Simulation summary

At the RPBE-D3//r2SCAN+rVV10 level, N$_2$O/a-Si$_3$N$_4$ (4.3 NH$_2$ nm⁻², 4.3 NH nm⁻²) (coverage 0.86 per nm², intact) (remark: not checked against measurements; one small patch, and a learned potential made the glass; the surface is metastable, as it has a lower form) shows a ΔE$_{ads}$ (negative means binding) of -0.34 eV.
At the rev-vdW-DF2//r2SCAN+rVV10 level, SiMe2(NMe2)2 adsorbed on amorphous InGaZnO4 with 6.9 OH per nm² (coverage 0.86 per nm², intact) (remark: not checked against measurements; one small patch, and a learned potential made the glass; the surface is metastable, as it has a lower form; a bond of the surface opens) shows a ΔE$_{ads}$ (negative means binding) of -1.20 eV.
At the RPBE level, CF on Ru(0001) with one hcp-hollow O per four surface Ru atoms in a (2×2) arrangement (coverage 0.99 per nm², intact) (remark: not checked against measurements; at best metastable, as a reacted form is lower in r2SCAN+rVV10) shows a ΔE$_{ads}$ (negative means binding) of -4.32 eV.
According to rev-vdW-DF2, BHI2 on Cu(111) (remark: this method missed its lab check; some starts fell apart, so it may be short-lived) has a binding energy to the surface (negative if bound) of -0.64 eV and a formation energy referenced to gas-phase HI, BH$_3$ and H$_2$ of -1.91 eV.
At the RPBE//rev-vdW-DF2 level, WBr3 on Si-terminated tetragonal WSi2(112) (remark: the same calculation in rev-vdW-DF2 missed its lab check) shows a binding energy to the surface (negative if bound) of -4.14 eV and an energy of formation from W(s), HBr(g) and H$_2$(g) of -2.81 eV.
According to r2SCAN+rVV10, NH3 adsorbed on bare α-Al2O3(0001) (coverage 0.73 per nm², intact) has a ΔE$_{ads}$ (negative means binding) of -1.83 eV.
At the HSE06-D3//r2SCAN+rVV10 level, Cr(CO)$_6$ adsorbed on H-terminated Si(100)-(2×1) with one H per dimer atom (coverage 0.85 per nm², intact) (remark: not checked against measurements) shows a ΔE$_{ads}$ (negative means binding) of -0.52 eV.
According to rev-vdW-DF2//r2SCAN+rVV10, N2 adsorbed on chlorinated monoclinic HfO2(-111), with 2.3 terminal Cl and 6.9 bridging Cl per nm² (coverage 0.76 per nm², intact) (remark: not checked against measurements) has a ΔE$_{ads}$ (negative means binding) of -0.11 eV.